DFT results

Li2HCl (space group R-3m) by r2SCAN -> average volume per atom 13.2 Å3/atom